DFT results

1. Si, defect pair of a substitutional Se dopant and a substitutional Te dopant (Se_Si–Te_Si), charge +1, spin 1/2, about C3v symmetry: PBEsol on HSE06 geometries (remark: probably depends on the cell's size; sensitive to the k-mesh) total spin-up minus spin-down population of the Se atoms 0.03 electrons, total spin-up minus spin-down population of the Si atoms 0.96 electrons, total spin-up minus spin-down population of the Te atoms 0.01 electrons